Computed values

| formula | case | theory | remark | sum of Ag atomic spin populations [electrons] | sum of N atomic spin populations [electrons] | sum of Si atomic spin populations [electrons] |
|---|---|---|---|---|---|---|
| β-Si3N4 | Ag-for-Si substitution, charge +1, spin 2, about Cs symmetry | PBEsol on HSE06 geometries | the ground state is unsure | 0.66 | 3.25 | 0.10 |